PBEsol ΔSCF on HSE06 geometries gives a Si atom (bonded to 2 O at 1.58 to 1.59 Å, 1 H at 1.67 Å and 1 Si at 2.34 Å; bonded to the added H; 1.1 Å into the Si from the interface) at a regular Si-Si bond with added H (charge +1; 1.9 Å into the Si from the interface) in a stack of SiO2/Si(001) stack (structure 2) (remark: atoms' shifts narrowly missed their lab check; one small model of the interface; the frozen core made Si's shifts 12% too large in test molecules) a Si 2p core-level shift relative to the same atom in the defect-free structure of 0.89 eV, a ΔE_B^initial(Si 2p) vs. the same atom without the defect of 1.02 eV and a final-state relaxation contribution to the Si 2p BE shift vs. the same atom with no defect of -0.13 eV.